r²SCAN predicts that Na on Cd's site at the Cd core of the Frank partial of interstitial type in CdTe (space group No. 216) (b = 1/3⟨111⟩, line direction ⟨110⟩, stacking fault on (111), lowest-energy core structure found, one defect per 18.5 Å of dislocation line) has a distance between sodium and its closest atom in the bulk, charge -1 of 2.95 Å and a q_Löwdin(Na), bulk, defect charge -1 of 0.60 e.